Relaxed structures from a DFT study of the reaction O-H* + Si(OMe)4 + NH3 → O-Si(OMe)3* + MeOH + NH3 (first ligand exchange) on α-cristobalite SiO2(101) with 4.9 single silanols per nm²

They can include metastable forms, forms that only their symmetry keeps from distorting, and reference structures, such as a clean host or a free molecule. Many lattices were held, and may come from another functional. Learned potentials proposed many of the starting structures, and made any amorphous part.

A slab (4 C, 31 H, 1 N, 68 O and 33 Si atoms), relaxed in r2SCAN+rVV10 with the first 40 atoms held:
137
Lattice="12.8567 0 0 -2.0524 12.6918 0 0 0 27.5" pbc="T T F"
H 7.08 2.814 6
H 3.353 5.987 6
H -0.375 9.16 6
H 8.755 12.333 6
H 1.73 0.184 6.474
H 10.859 3.357 6.474
H 7.132 6.53 6.474
H 3.405 9.703 6.474
O 5.86 1.102 7.332
O 2.133 4.275 7.332
O 11.262 7.448 7.332
O 7.535 10.621 7.332
Si 6.589 2.542 7.355
Si 2.862 5.715 7.355
Si -0.866 8.888 7.355
Si 8.264 12.061 7.355
Si 2.254 0.294 7.843
O 9.266 0.518 7.774
Si 11.383 3.467 7.843
O 5.539 3.691 7.774
Si 7.656 6.64 7.843
O 1.812 6.864 7.774
Si 3.929 9.813 7.843
O 10.942 10.037 7.774
O 0 2.816 7.898
O 9.129 5.989 7.898
O 5.402 9.162 7.898
O 1.675 12.335 7.898
Si 5.232 0.017 8.345
O 2.383 1.84 8.29
Si 1.505 3.19 8.345
O 11.512 5.013 8.29
Si 10.634 6.363 8.345
O 7.785 8.186 8.29
Si 6.907 9.536 8.345
O 4.058 11.358 8.29
O 7.806 2.577 8.414
O 4.078 5.75 8.414
O 0.351 8.923 8.414
O 9.48 12.096 8.414
Si 10.775 11.238 8.844
Si 9.109 1.72 8.852
O 10.409 2.678 8.866
Si 5.379 4.896 8.856
O 6.684 5.847 8.866
Si 1.646 8.066 8.853
O 2.956 9.013 8.868
O -0.774 12.189 8.868
O 1.547 3.827 9.825
O 10.653 7.004 9.827
O 6.978 10.148 9.829
O 5.25 0.613 9.853
O 1.399 7.507 10.349
O 10.511 10.654 10.323
O 8.945 1.144 10.354
O 5.193 4.361 10.372
O 0.114 2.119 11.215
O 9.231 5.315 11.243
Si 4.627 0.342 11.322
Si 0.888 3.541 11.263
Si 10.009 6.736 11.276
O 5.483 8.514 11.259
Si 6.302 9.914 11.267
O 1.783 11.622 11.295
O 5.308 11.151 11.542
O -0.15 4.729 11.61
O 3.634 1.566 11.689
O 8.978 7.921 11.651
Si 11.077 10.829 11.826
Si 9.431 1.345 11.885
Si 5.667 4.558 11.909
Si 1.922 7.661 11.873
O -0.327 10.147 11.917
O 3.399 7.026 11.988
O 10.906 0.738 12.144
O 7.14 3.935 12.142
O -1.619 12.387 12.222
O 9.524 2.91 12.279
O 2.045 9.205 12.342
Si 12.468 1.076 12.355
O 2.038 3.542 12.396
Si 8.693 4.29 12.382
O 5.766 6.111 12.357
O 11.181 6.74 12.389
Si 4.903 7.479 12.37
O 7.451 9.908 12.409
Si 1.166 10.572 12.376
O 5.792 0.32 12.45
Si -0.369 5.859 12.749
O 8.392 0.56 12.839
Si 3.376 2.722 12.797
O 4.636 3.74 12.85
O 0.914 6.838 12.842
Si 8.792 9.074 12.773
O 10.042 10.094 12.83
Si 5.104 12.194 12.77
O -0.136 1.738 13.829
O 5.018 8.148 13.847
O 1.09 11.236 13.834
O 8.886 4.968 13.853
H 4.865 9.102 13.924
H 0.782 1.701 14.14
H 9.803 5.05 14.156
O -0.725 5.134 14.168
O 4.985 11.385 14.156
O 3.041 2.107 14.258
H 6.143 2.221 14.326
H -0.387 4.238 14.287
H 8.309 7.53 14.308
O 8.647 8.433 14.262
H 1.793 11.173 14.513
H 3.729 1.583 14.716
H 5.855 11.226 14.686
C 6.266 1.829 15.335
H 7.911 11.605 15.289
H 7.216 1.293 15.393
H 7.572 10.006 15.365
N 7.185 10.935 15.525
O 5.168 0.94 15.607
H 2.452 9.076 15.686
O 2.685 11.089 15.946
H 6.26 2.66 16.046
H 4.053 9.565 16.29
C 2.979 9.753 16.359
H 6.977 11.036 16.512
Si 3.196 12.43 16.71
H 0.344 12.397 17.122
H 2.83 1.428 17.266
O 4.68 12.191 17.318
H 2.64 9.581 17.385
C 2.905 0.448 17.748
O 4.271 0.093 17.961
H 7.664 1.214 18.038
C 7.277 0.255 18.398
H 2.415 0.489 18.721
H 6.049 12.375 18.828
H 6.527 0.437 19.171

A slab (4 C, 31 H, 1 N, 68 O and 33 Si atoms), relaxed in r2SCAN+rVV10 with the first 40 atoms held:
137
Lattice="12.8567 0 0 -2.0524 12.6918 0 0 0 27.5" pbc="T T F"
H 7.08 2.814 6
H 3.353 5.987 6
H -0.375 9.16 6
H 8.755 12.333 6
H 1.73 0.184 6.474
H 10.859 3.357 6.474
H 7.132 6.53 6.474
H 3.405 9.703 6.474
O 5.86 1.102 7.332
O 2.133 4.275 7.332
O 11.262 7.448 7.332
O 7.535 10.621 7.332
Si 6.589 2.542 7.355
Si 2.862 5.715 7.355
Si -0.866 8.888 7.355
Si 8.264 12.061 7.355
Si 2.254 0.294 7.843
O 9.266 0.518 7.774
Si 11.383 3.467 7.843
O 5.539 3.691 7.774
Si 7.656 6.64 7.843
O 1.812 6.864 7.774
Si 3.929 9.813 7.843
O 10.942 10.037 7.774
O 0 2.816 7.898
O 9.129 5.989 7.898
O 5.402 9.162 7.898
O 1.675 12.335 7.898
Si 5.232 0.017 8.345
O 2.383 1.84 8.29
Si 1.505 3.19 8.345
O 11.512 5.013 8.29
Si 10.634 6.363 8.345
O 7.785 8.186 8.29
Si 6.907 9.536 8.345
O 4.058 11.358 8.29
O 7.806 2.577 8.414
O 4.078 5.75 8.414
O 0.351 8.923 8.414
O 9.48 12.096 8.414
Si 10.773 11.238 8.841
Si 9.108 1.72 8.853
O 10.41 2.676 8.866
Si 5.38 4.895 8.855
O 6.684 5.849 8.865
Si 1.645 8.065 8.853
O 2.956 9.012 8.869
O -0.774 12.186 8.87
O 5.257 0.636 9.832
O 1.565 3.802 9.84
O 10.683 7.002 9.823
O 6.935 10.153 9.844
O 1.394 7.5 10.346
O 10.487 10.645 10.312
O 8.94 1.147 10.354
O 5.206 4.346 10.365
O 0.176 2.061 11.222
O 9.297 5.244 11.193
O 5.538 8.445 11.248
O 1.844 11.582 11.246
Si 4.636 0.33 11.291
Si 0.941 3.487 11.292
Si 10.048 6.676 11.261
Si 6.317 9.864 11.307
O 8.99 7.834 11.643
O 3.612 1.519 11.667
O -0.108 4.663 11.655
O 5.305 11.043 11.731
O -0.294 10.107 11.807
Si 11.102 10.778 11.798
Si 9.458 1.313 11.88
Si 5.696 4.518 11.901
Si 1.927 7.642 11.867
O 3.407 7.009 11.959
O 10.935 0.7 12.089
O 7.184 3.921 12.11
O -1.606 12.324 12.239
Si 12.493 1.022 12.349
O 9.553 2.869 12.313
Si 1.18 10.555 12.321
O 5.831 0.37 12.377
O 2.08 3.48 12.442
Si 8.735 4.258 12.358
O 5.777 6.067 12.364
O 11.212 6.69 12.382
Si 4.914 7.432 12.356
O 2.044 9.18 12.354
O 7.5 9.842 12.426
O 8.439 0.507 12.833
Si 3.429 2.654 12.814
O 4.687 3.674 12.832
Si -0.338 5.817 12.765
O 0.938 6.806 12.844
Si 8.84 8.994 12.756
O 10.104 9.993 12.805
Si 5.088 12.227 12.822
O 1.069 11.327 13.715
O -0.142 1.682 13.827
O 8.95 5.001 13.802
O 5.007 8.125 13.819
H 9.858 4.971 14.14
H 4.375 8.865 14.097
H 0.757 1.602 14.178
O -0.702 5.131 14.201
O 8.669 8.324 14.239
H 6.545 1.877 14.338
O 3.191 2.005 14.276
H 8.669 7.357 14.258
O 4.895 11.626 14.296
H -0.348 4.246 14.351
H 3.883 1.415 14.646
H 1.383 11.09 14.622
H 6.259 10.54 14.87
H 6.088 8.911 15.026
O 3.575 9.837 15.061
O 5.398 0.516 15.427
C 6.413 1.507 15.362
H 1.759 8.884 15.475
H 7.515 9.591 15.55
N 6.51 9.74 15.483
Si 3.672 11.524 15.539
H 3.224 7.886 15.573
H 7.377 1.129 15.72
C 2.807 8.875 15.785
H 2.641 0.089 16.015
H 6.109 2.353 15.987
O 2.061 11.32 16.101
H 6.044 9.966 16.371
C 1.218 12.261 16.746
H 2.85 9.06 16.862
O 4.688 11.368 16.867
H 3.838 0.32 17.3
H 0.57 11.712 17.437
H 6.261 0.37 17.982
C 4.373 11.985 18.104
H 3.475 11.543 18.552
H 5.213 11.837 18.788

A slab (4 C, 31 H, 1 N, 68 O and 33 Si atoms), relaxed in r2SCAN+rVV10 with the first 40 atoms held:
137
Lattice="12.8567 0 0 -2.0524 12.6918 0 0 0 27.5" pbc="T T F"
H 7.08 2.814 6
H 3.353 5.987 6
H -0.375 9.16 6
H 8.755 12.333 6
H 1.73 0.184 6.474
H 10.859 3.357 6.474
H 7.132 6.53 6.474
H 3.405 9.703 6.474
O 5.86 1.102 7.332
O 2.133 4.275 7.332
O 11.262 7.448 7.332
O 7.535 10.621 7.332
Si 6.589 2.542 7.355
Si 2.862 5.715 7.355
Si -0.866 8.888 7.355
Si 8.264 12.061 7.355
Si 2.254 0.294 7.843
O 9.266 0.518 7.774
Si 11.383 3.467 7.843
O 5.539 3.691 7.774
Si 7.656 6.64 7.843
O 1.812 6.864 7.774
Si 3.929 9.813 7.843
O 10.942 10.037 7.774
O 0 2.816 7.898
O 9.129 5.989 7.898
O 5.402 9.162 7.898
O 1.675 12.335 7.898
Si 5.232 0.017 8.345
O 2.383 1.84 8.29
Si 1.505 3.19 8.345
O 11.512 5.013 8.29
Si 10.634 6.363 8.345
O 7.785 8.186 8.29
Si 6.907 9.536 8.345
O 4.058 11.358 8.29
O 7.806 2.577 8.414
O 4.078 5.75 8.414
O 0.351 8.923 8.414
O 9.48 12.096 8.414
Si 10.774 11.238 8.842
Si 9.109 1.721 8.852
O 10.41 2.677 8.866
Si 5.379 4.894 8.853
O 6.682 5.85 8.865
Si 1.647 8.065 8.855
O 2.955 9.016 8.867
O -0.774 12.186 8.87
O 5.249 0.653 9.823
O 1.564 3.804 9.84
O 10.688 7.01 9.819
O 6.914 10.143 9.85
O 10.488 10.648 10.315
O 8.947 1.151 10.357
O 5.205 4.324 10.354
O 1.426 7.497 10.352
O 0.169 2.08 11.236
O 9.271 5.272 11.179
Si 4.632 0.366 11.285
Si 0.936 3.506 11.294
Si 10.039 6.694 11.251
O 5.509 8.501 11.346
Si 6.312 9.903 11.33
O 1.863 11.609 11.27
O -0.108 4.689 11.647
O 8.985 7.864 11.616
O 3.594 1.546 11.656
O 5.326 11.113 11.734
O -0.276 10.129 11.791
Si -1.742 10.786 11.796
Si 9.471 1.344 11.878
Si 5.704 4.513 11.884
Si 1.949 7.649 11.878
O 3.421 7.009 12.019
O 10.938 0.71 12.103
O 7.187 3.9 12.096
O -1.603 12.333 12.235
O 9.585 2.906 12.284
Si 8.731 4.273 12.342
O 5.808 6.066 12.31
O 2.074 9.196 12.339
Si 1.195 10.56 12.322
O 5.837 0.449 12.356
Si 12.497 1.031 12.358
O 2.072 3.503 12.449
O 11.196 6.702 12.378
Si 4.933 7.423 12.421
O 7.526 9.899 12.419
Si 8.846 9.015 12.736
Si 3.424 2.676 12.811
O 4.684 3.692 12.827
Si -0.343 5.842 12.759
O 0.927 6.836 12.841
O 10.128 9.99 12.81
Si 5.086 12.303 12.811
O 8.443 0.574 12.852
O -0.137 1.675 13.842
O 8.93 5.015 13.788
O 1.057 11.254 13.755
O 5.104 7.968 13.929
H 9.84 5.007 14.125
H 0.762 1.596 14.191
O -0.714 5.153 14.193
H 8.557 7.356 14.2
O 8.654 8.319 14.209
O 3.193 2.017 14.271
H 6.392 2.02 14.264
H 4.633 8.741 14.305
O 4.865 11.71 14.277
H -0.332 4.283 14.362
H 1.606 11.056 14.553
H 3.901 1.456 14.656
H 7.023 10.897 14.916
H 7.466 9.321 15.222
C 6.372 1.705 15.313
O 5.452 0.641 15.508
H 7.393 1.429 15.602
H 5.833 9.94 15.625
N 6.923 10.125 15.573
O 4.354 9.909 15.652
Si 3.948 11.699 15.689
H 6.061 2.565 15.917
O 2.364 11.196 15.991
H 0.888 12.675 16.038
H 7.246 10.43 16.486
H 2.871 8.793 16.578
H 4.526 8.15 16.696
C 3.921 9.063 16.712
C 1.395 11.968 16.699
O 4.942 11.877 17.014
H 0.659 11.268 17.104
H 1.854 12.523 17.521
H 4.039 9.559 17.682
H 6.11 0.905 17.804
C 6.905 0.184 18.013
H 7.854 0.726 18.082
H 4.654 12.402 18.981

A slab (4 C, 31 H, 1 N, 68 O and 33 Si atoms), relaxed in r2SCAN+rVV10 with the first 40 atoms held:
137
Lattice="12.8567 0 0 -2.0524 12.6918 0 0 0 27.5" pbc="T T F"
H 7.08 2.814 6
H 3.353 5.987 6
H -0.375 9.16 6
H 8.755 12.333 6
H 1.73 0.184 6.474
H 10.859 3.357 6.474
H 7.132 6.53 6.474
H 3.405 9.703 6.474
O 5.86 1.102 7.332
O 2.133 4.275 7.332
O 11.262 7.448 7.332
O 7.535 10.621 7.332
Si 6.589 2.542 7.355
Si 2.862 5.715 7.355
Si -0.866 8.888 7.355
Si 8.264 12.061 7.355
Si 2.254 0.294 7.843
O 9.266 0.518 7.774
Si 11.383 3.467 7.843
O 5.539 3.691 7.774
Si 7.656 6.64 7.843
O 1.812 6.864 7.774
Si 3.929 9.813 7.843
O 10.942 10.037 7.774
O 0 2.816 7.898
O 9.129 5.989 7.898
O 5.402 9.162 7.898
O 1.675 12.335 7.898
Si 5.232 0.017 8.345
O 2.383 1.84 8.29
Si 1.505 3.19 8.345
O 11.512 5.013 8.29
Si 10.634 6.363 8.345
O 7.785 8.186 8.29
Si 6.907 9.536 8.345
O 4.058 11.358 8.29
O 7.806 2.577 8.414
O 4.078 5.75 8.414
O 0.351 8.923 8.414
O 9.48 12.096 8.414
Si 10.775 11.238 8.843
Si 9.109 1.721 8.851
O 10.41 2.677 8.866
Si 5.379 4.894 8.852
O 6.681 5.85 8.865
Si 1.647 8.065 8.854
O 2.955 9.017 8.867
O -0.773 12.187 8.87
O 5.246 0.653 9.823
O 1.565 3.812 9.836
O 10.694 7.01 9.817
O 6.901 10.138 9.854
O 5.204 4.319 10.35
O 1.428 7.491 10.348
O 10.499 10.652 10.319
O 8.95 1.149 10.356
O 0.175 2.087 11.231
O 9.259 5.294 11.184
Si 4.639 0.376 11.29
Si 0.934 3.517 11.289
Si 10.038 6.712 11.251
Si 6.322 9.91 11.346
O 1.88 11.615 11.297
O 5.5 8.519 11.386
O -0.112 4.696 11.641
O 8.998 7.893 11.602
O 3.596 1.551 11.662
O -0.266 10.14 11.802
Si -1.735 10.796 11.802
O 5.342 11.125 11.76
Si 9.485 1.359 11.871
Si 5.709 4.509 11.876
Si 1.956 7.64 11.872
O 3.426 6.996 12.012
O 10.948 0.718 12.099
O 7.19 3.888 12.086
O -1.588 12.345 12.233
O 9.602 2.922 12.26
Si 8.731 4.279 12.337
O 5.819 6.063 12.298
O 2.089 9.189 12.326
Si 1.208 10.552 12.331
O 5.853 0.472 12.351
Si 12.507 1.04 12.355
O 2.073 3.518 12.441
O 11.196 6.709 12.377
Si 4.934 7.41 12.431
O 7.541 9.902 12.422
Si 8.862 9.023 12.749
Si 3.42 2.69 12.808
O 4.687 3.698 12.826
Si -0.346 5.847 12.757
O 0.929 6.836 12.837
O 10.137 10.01 12.82
Si 5.105 12.333 12.812
O 8.455 0.605 12.859
O -0.129 1.688 13.838
O 8.91 4.997 13.795
O 1.073 11.204 13.788
O 5.088 7.902 13.962
H 9.82 5.029 14.127
H 0.771 1.614 14.187
H 6.398 2.135 14.194
O -0.712 5.156 14.189
H 8.489 7.368 14.197
O 8.719 8.306 14.208
O 3.181 2.039 14.271
H 4.727 8.733 14.308
O 4.863 11.771 14.293
H -0.334 4.285 14.356
H 1.711 11.058 14.522
H 3.907 1.515 14.673
H 7.29 11.064 15.069
C 6.365 1.886 15.259
H 7.711 9.51 15.394
O 5.475 0.797 15.494
H 7.386 1.661 15.589
N 7.164 10.303 15.732
Si 4.041 11.908 15.719
H 6.007 2.765 15.804
O 4.644 10.019 15.831
H 5.738 10.096 15.79
O 2.534 11.233 15.963
H 0.982 12.627 16.087
H 7.534 10.613 16.623
C 1.511 11.901 16.709
H 4.884 8.297 16.934
H 3.244 8.992 16.929
C 4.307 9.224 16.972
H 0.806 11.137 17.045
O 4.996 12.137 17.047
H 1.931 12.413 17.578
H 6.124 1.166 17.793
H 4.528 9.768 17.895
C 6.951 0.484 18.006
H 7.883 1.059 18.022
H 6.799 0.04 18.995

A slab (4 C, 31 H, 1 N, 68 O and 33 Si atoms), relaxed in r2SCAN+rVV10 with the first 40 atoms held:
137
Lattice="12.8567 0 0 -2.0524 12.6918 0 0 0 27.5" pbc="T T F"
H 7.08 2.814 6
H 3.353 5.987 6
H -0.375 9.16 6
H 8.755 12.333 6
H 1.73 0.184 6.474
H 10.859 3.357 6.474
H 7.132 6.53 6.474
H 3.405 9.703 6.474
O 5.86 1.102 7.332
O 2.133 4.275 7.332
O 11.262 7.448 7.332
O 7.535 10.621 7.332
Si 6.589 2.542 7.355
Si 2.862 5.715 7.355
Si -0.866 8.888 7.355
Si 8.264 12.061 7.355
Si 2.254 0.294 7.843
O 9.266 0.518 7.774
Si 11.383 3.467 7.843
O 5.539 3.691 7.774
Si 7.656 6.64 7.843
O 1.812 6.864 7.774
Si 3.929 9.813 7.843
O 10.942 10.037 7.774
O 0 2.816 7.898
O 9.129 5.989 7.898
O 5.402 9.162 7.898
O 1.675 12.335 7.898
Si 5.232 0.017 8.345
O 2.383 1.84 8.29
Si 1.505 3.19 8.345
O 11.512 5.013 8.29
Si 10.634 6.363 8.345
O 7.785 8.186 8.29
Si 6.907 9.536 8.345
O 4.058 11.358 8.29
O 7.806 2.577 8.414
O 4.078 5.75 8.414
O 0.351 8.923 8.414
O 9.48 12.096 8.414
Si 9.109 1.72 8.847
Si 5.378 4.89 8.843
Si 10.775 11.237 8.847
O 10.408 2.679 8.866
O 6.678 5.849 8.865
Si 1.654 8.064 8.859
O 2.951 9.027 8.864
O -0.773 12.188 8.869
O 5.235 0.655 9.825
O 1.557 3.835 9.824
O 10.674 7.011 9.82
O 6.874 10.18 9.835
O 8.957 1.127 10.344
O 5.195 4.25 10.312
O 10.516 10.661 10.331
O 1.51 7.48 10.361
O 0.168 2.143 11.244
Si 4.635 0.441 11.304
Si 0.919 3.577 11.279
O 9.233 5.38 11.273
Si 10.034 6.784 11.279
Si 6.307 9.971 11.334
O 5.492 8.581 11.39
O 1.871 11.687 11.382
O -0.118 4.765 11.624
O 9.025 7.997 11.61
O 3.604 1.631 11.66
Si 9.512 1.387 11.843
Si 5.738 4.502 11.814
O -0.258 10.172 11.843
Si -1.725 10.831 11.818
O 5.321 11.183 11.773
Si 2.014 7.67 11.895
O 7.2 3.842 12.035
O 10.963 0.731 12.091
O 5.889 6.075 12.094
O 3.483 7.052 12.15
O 9.645 2.958 12.169
O -1.562 12.391 12.212
Si 8.725 4.277 12.344
O 2.119 9.234 12.289
O 5.862 0.563 12.355
Si 12.517 1.074 12.354
O 2.07 3.603 12.418
O 11.216 6.786 12.383
Si 5.042 7.412 12.429
O 7.544 10.012 12.375
Si 1.216 10.573 12.37
Si 3.418 2.786 12.788
O 4.699 3.776 12.82
Si -0.333 5.91 12.753
O 0.956 6.882 12.839
Si 8.842 9.123 12.76
Si 5.115 12.414 12.793
O 8.468 0.676 12.855
O 10.145 10.074 12.856
O -0.126 1.708 13.843
O 8.816 4.839 13.864
O 5.453 7.774 13.938
O 1.073 11.131 13.872
H 0.774 1.643 14.193
H 6.787 2.487 14.207
H 9.693 5.09 14.183
O -0.683 5.214 14.185
O 8.616 8.446 14.222
O 3.166 2.157 14.262
H -0.321 4.334 14.338
H 7.769 7.979 14.305
O 4.847 11.916 14.314
H 1.822 11.157 14.495
H 5.088 8.475 14.555
H 3.953 1.791 14.711
C 6.488 2.425 15.255
H 7.246 11.308 15.288
O 5.587 1.316 15.448
H 5.957 3.338 15.525
H 8.08 9.939 15.63
Si 4.094 12.472 15.624
O 4.855 9.497 15.755
H 7.378 2.316 15.882
H 5.792 9.861 15.885
N 7.324 10.541 15.949
O 2.743 11.601 15.906
H 3.169 0.154 16.298
H 7.577 10.95 16.84
C 1.692 12.046 16.772
O 5.175 12.442 16.838
H 3.365 8.645 16.855
C 4.422 8.897 16.962
H 1.036 11.194 16.951
H 4.98 7.979 17.189
H 2.092 12.4 17.726
H 4.53 9.594 17.803
H 6.36 1.228 18.039
C 6.989 0.334 18.111
H 7.951 0.619 18.541
H 4.455 12.304 18.779

A slab (4 C, 31 H, 1 N, 68 O and 33 Si atoms), relaxed in r2SCAN+rVV10 with the first 40 atoms held:
137
Lattice="12.8567 0 0 -2.0524 12.6918 0 0 0 27.5" pbc="T T F"
H 7.08 2.814 6
H 3.353 5.987 6
H -0.375 9.16 6
H 8.755 12.333 6
H 1.73 0.184 6.474
H 10.859 3.357 6.474
H 7.132 6.53 6.474
H 3.405 9.703 6.474
O 5.86 1.102 7.332
O 2.133 4.275 7.332
O 11.262 7.448 7.332
O 7.535 10.621 7.332
Si 6.589 2.542 7.355
Si 2.862 5.715 7.355
Si -0.866 8.888 7.355
Si 8.264 12.061 7.355
Si 2.254 0.295 7.843
O 9.267 0.518 7.773
Si 11.383 3.467 7.843
O 5.539 3.691 7.773
Si 7.656 6.64 7.843
O 1.812 6.864 7.773
Si 3.929 9.813 7.843
O 10.941 10.037 7.773
O 0 2.816 7.898
O 9.129 5.989 7.898
O 5.402 9.162 7.898
O 1.675 12.335 7.898
Si 5.232 0.017 8.345
O 2.383 1.84 8.29
Si 1.505 3.19 8.345
O 11.512 5.013 8.29
Si 10.634 6.363 8.345
O 7.785 8.186 8.29
Si 6.907 9.536 8.345
O 4.058 11.358 8.29
O 7.806 2.577 8.414
O 4.078 5.75 8.414
O 0.351 8.923 8.414
O 9.481 12.096 8.414
Si 9.103 1.72 8.849
Si 10.777 11.238 8.845
O 10.409 2.672 8.865
Si 5.38 4.892 8.853
O 6.681 5.85 8.865
Si 1.649 8.068 8.854
O 2.958 9.015 8.867
O -0.776 12.191 8.868
O 5.281 0.663 9.819
O 1.537 3.791 9.845
O 10.686 7.006 9.822
O 6.919 10.152 9.84
O 8.884 1.151 10.342
O 10.544 10.636 10.325
O 5.196 4.319 10.352
O 1.433 7.527 10.365
O 9.267 5.285 11.197
O 1.772 11.648 11.151
Si 4.617 0.371 11.258
O 0.078 2.172 11.331
Si 0.922 3.552 11.316
Si 10.02 6.717 11.255
O 5.496 8.496 11.305
Si 6.283 9.914 11.303
O 3.586 1.566 11.606
O -0.07 4.789 11.646
O 8.969 7.893 11.601
O 5.283 11.119 11.669
Si 11.076 10.825 11.838
Si 9.413 1.33 11.86
Si 5.686 4.509 11.886
Si 1.929 7.721 11.894
O 10.874 0.665 12.015
O -0.305 10.196 11.992
O 7.175 3.918 12.099
O 3.388 7.062 12.086
O -1.659 12.382 12.233
O 9.561 2.891 12.267
Si 8.724 4.269 12.346
O 5.776 6.073 12.29
O 2.067 9.275 12.33
Si 1.214 10.657 12.311
O 5.769 0.369 12.389
Si 12.401 1.058 12.377
O 2.087 3.542 12.434
O 11.169 6.744 12.396
Si 4.923 7.438 12.393
O 7.467 9.898 12.412
Si 8.784 9.024 12.744
O 8.381 0.577 12.841
Si 3.415 2.669 12.786
O 4.664 3.701 12.833
Si -0.35 5.913 12.769
O 10.06 10.019 12.813
Si 5.062 12.263 12.808
O 0.888 6.95 12.87
O 1.355 11.478 13.699
O 8.939 4.995 13.797
O 12.571 1.652 13.879
O 5 8.073 13.894
H 9.842 4.949 14.146
H 3.223 0.98 14.235
O 3.264 1.948 14.223
O -0.692 5.212 14.204
H 8.662 7.346 14.21
O 8.547 8.306 14.19
H 5.866 8.366 14.201
O 4.936 11.641 14.291
H -0.274 4.361 14.381
H 1.893 11.063 14.415
H -0.1 0.956 14.54
H 4.102 11.208 14.543
H -1.457 9.035 14.597
H 8.855 11.994 14.633
H 3.298 9.167 15.083
O 10.755 12.019 15.418
H -0.252 8.061 15.47
N 2.854 9.974 15.518
H 9.282 10.532 15.549
C 9.374 11.621 15.518
C -0.957 8.89 15.557
H 1.916 9.709 15.82
O -0.218 10.062 15.92
H 11.151 8.64 16.319
H 1.448 1.701 16.413
H 3.38 10.193 16.359
Si -0.93 11.444 16.404
H 8.927 12.05 16.417
O 0.289 12.507 16.463
C 2.16 1.124 17.012
H 3.122 1.634 16.979
O -1.68 11.223 17.836
H 1.804 1.065 18.046
H -0.621 9.619 18.648
C -1.039 10.59 18.937
H -0.231 11.215 19.334
H 11.072 10.437 19.719

A slab (4 C, 31 H, 1 N, 68 O and 33 Si atoms), relaxed in r2SCAN+rVV10 with the first 40 atoms held:
137
Lattice="12.8567 0 0 -2.0524 12.6918 0 0 0 27.5" pbc="T T F"
H 7.08 2.814 6
H 3.353 5.987 6
H -0.375 9.16 6
H 8.755 12.333 6
H 1.73 0.184 6.474
H 10.859 3.357 6.474
H 7.132 6.53 6.474
H 3.405 9.703 6.474
O 5.86 1.102 7.332
O 2.133 4.275 7.332
O 11.262 7.448 7.332
O 7.535 10.621 7.332
Si 6.589 2.542 7.355
Si 2.862 5.715 7.355
Si -0.866 8.888 7.355
Si 8.264 12.061 7.355
Si 2.254 0.295 7.843
O 9.267 0.518 7.773
Si 11.383 3.467 7.843
O 5.539 3.691 7.773
Si 7.656 6.64 7.843
O 1.812 6.864 7.773
Si 3.929 9.813 7.843
O 10.941 10.037 7.773
O 0 2.816 7.898
O 9.129 5.989 7.898
O 5.402 9.162 7.898
O 1.675 12.335 7.898
Si 5.232 0.017 8.345
O 2.383 1.84 8.29
Si 1.505 3.19 8.345
O 11.512 5.013 8.29
Si 10.634 6.363 8.345
O 7.785 8.186 8.29
Si 6.907 9.536 8.345
O 4.058 11.358 8.29
O 7.806 2.577 8.414
O 4.078 5.75 8.414
O 0.351 8.923 8.414
O 9.481 12.096 8.414
Si 9.103 1.72 8.849
Si 10.777 11.237 8.846
O 10.409 2.672 8.865
Si 5.379 4.891 8.853
O 6.681 5.849 8.865
Si 1.649 8.068 8.854
O 2.958 9.015 8.867
O -0.776 12.192 8.868
O 5.284 0.666 9.817
O 1.535 3.786 9.847
O 10.685 7.006 9.822
O 6.917 10.154 9.839
O 8.884 1.152 10.343
O 10.547 10.636 10.327
O 5.195 4.318 10.352
O 1.435 7.528 10.366
O 1.766 11.652 11.14
O 9.262 5.285 11.195
Si 4.614 0.374 11.253
O 0.074 2.173 11.34
Si 0.92 3.551 11.319
Si 10.016 6.716 11.253
O 5.496 8.497 11.306
Si 6.281 9.916 11.302
O 3.586 1.571 11.599
O -0.071 4.789 11.647
O 8.966 7.893 11.596
O 5.278 11.12 11.669
Si 11.075 10.823 11.843
Si 9.409 1.33 11.862
Si 5.683 4.509 11.885
Si 1.928 7.727 11.896
O 10.868 0.665 12.021
O -0.304 10.2 12.001
O 7.172 3.917 12.1
O 3.386 7.068 12.095
O -1.665 12.381 12.237
O 9.557 2.891 12.27
Si 8.72 4.27 12.346
O 5.774 6.073 12.287
O 2.066 9.281 12.328
Si 1.215 10.665 12.308
O 5.764 0.372 12.385
Si 12.396 1.057 12.384
O 2.084 3.541 12.439
O 11.165 6.741 12.395
Si 4.924 7.44 12.394
O 7.467 9.904 12.409
Si 8.779 9.023 12.74
O 8.374 0.577 12.843
Si 3.414 2.668 12.784
O 4.661 3.702 12.834
Si -0.351 5.915 12.769
O 10.059 10.013 12.815
Si 5.055 12.264 12.807
O 0.883 6.956 12.869
O 1.38 11.502 13.684
O 8.935 5 13.796
O 12.564 1.646 13.888
O 5.011 8.073 13.896
H 9.835 4.949 14.147
H 3.256 0.962 14.204
O 3.259 1.932 14.215
O -0.69 5.217 14.206
H 8.651 7.339 14.198
H 5.885 8.346 14.204
O 8.526 8.298 14.18
H -1.265 8.635 14.314
O 4.925 11.641 14.29
H -0.268 4.369 14.388
H 1.88 11.062 14.414
H -0.129 0.945 14.548
H 4.097 11.195 14.534
H 8.784 11.999 14.59
H 3.324 9.152 15.06
C -1.012 8.692 15.374
O 10.68 11.961 15.389
N 2.818 9.927 15.489
H 9.164 10.514 15.49
C 9.287 11.599 15.472
H -0.355 7.858 15.631
O -0.314 9.915 15.634
H 1.877 9.608 15.717
H 10.924 8.616 15.963
H 1.548 1.515 16.328
Si -1.012 11.236 16.278
H 3.276 10.143 16.368
H 8.846 12.029 16.374
O 0.23 12.26 16.455
C 2.098 0.869 17.018
H 3.083 1.304 17.18
O 11.1 10.851 17.678
H 1.562 0.811 17.973
H -0.805 9.12 18.346
C -1.085 10.12 18.696
H -0.18 10.642 19.027
H 11.093 10.02 19.544
